First-principles data

barium calcium vanadium oxide (BaCaV₂O₇) in C2 / PET-OMAD-S (machine-learned potential) / mean atomic volume 16.1 Å³ per atom